| formula | method | shortest distance across [Å] | interface dipole [eV] |
|---|---|---|---|
| cubic BN(110) covered by cubic La(100) | r²SCAN+rVV10 | 2.46 | -1.97 |
| P63/mmc Ti2InN(0001) on P63/mmc SrIn2P2(0001) | r²SCAN+rVV10 | 2.80 | 0.315 |
| rhombohedral CaCO$_{3}$(10-11) covered by tetragonal Ti$_{5}$Te$_{4}$(100) | r²SCAN+rVV10 | 2.12 | 1.10 |
| hexagonal MoS$_{2}$(0001) covered by tetragonal CoPt(101) | r²SCAN+rVV10 | 2.35 | 0.155 |
| hexagonal Si$_{3}$N$_{4}$(0001) covered by tetragonal TaNi$_{2}$(110) | r²SCAN+rVV10 | 1.96 | -0.287 |
| cubic LaAlO$_{3}$(100) covered by tetragonal Pd$_{4}$Se(001), lattice match 2 | r²SCAN+rVV10 | 2.20 | 1.61 |
| orthorhombic LaOS(111) covered by cubic NbN(100) | r²SCAN+rVV10 | 2.28 | 1.07 |
| Fm-3m Co2FeAl(111) on P63/mmc TlInS2(0001) | r²SCAN+rVV10 | 2.36 | 0.831 |
| Cmcm BaPd(010) on Pnma SrY2O4(100), fit 3 | r²SCAN+rVV10 | 2.36 | 1.15 |
| tetragonal Ba$_{4}$Sb$_{2}$O(001) covered by cubic Nb$_{3}$Au(100) | r²SCAN+rVV10 | 3.04 | 1.87 |
| orthorhombic SiSe$_{2}$(010) covered by hexagonal NbGe$_{2}$(0001) | r²SCAN+rVV10 | 2.62 | -0.0916 |
| monoclinic BiVO$_{4}$(11-1) covered by rhombohedral Bi(01-12) | r²SCAN+rVV10 | 2.85 | -0.119 |